Q: What does PET-MAD-S 1.6 (machine-learned potential) give for orthorhombic Be2Zn3SeTe4 (Imm2)?
A: The volume per atom is 24.9 A^3/atom.

Task: estimate the TPSS result for orthorhombic WMo5C6 (Amm2) (uniaxial strain ∥ [001]: -1.5%).
Answer: volume per atom 10.3 A^3/atom

Task: estimate the PBEsol result for monoclinic Ta6Mo (C2/m) (uniaxial strain ∥ [010]: +2%).
Answer: volume per atom 17.4 A^3/atom

Q: What does PBE+D3 give for trigonal ordered GaP0.5As0.5 (P3m1)?
A: The volume per atom is 22.2 A^3/atom.